HSE06-D3//r2SCAN+rVV10 run on MnCp2 adsorbed on α-cristobalite SiO2(101) with 4.9 single silanols per nm², coverage 0.61 per nm², intact (remark: the same calculation in r2SCAN+rVV10 missed its lab check) finished: adsorption energy, negative when adsorption is favourable = -0.98 eV